tetragonal ordered TlCd0.5Zn0.5F3 (P4/mmm, tetragonal), at 4 GPa by HSE06+BSE => refractive index at λ = 589 nm from the Bethe–Salpeter equation 1.955
tetragonal CsLiSe (P4/nmm, tetragonal) by HSE06+BSE => refractive index at λ = 589 nm from the Bethe–Salpeter equation 2.307
SrCaO2 (P4/nmm), 2 + 2 superlattice by HSE06+BSE => refractive index at λ = 589 nm from the Bethe–Salpeter equation 2.074
LaScIn2O6 (R-3), +1.6% uniaxial strain along [11-20] by HSE06+BSE => refractive index at λ = 589 nm from the Bethe–Salpeter equation 2.059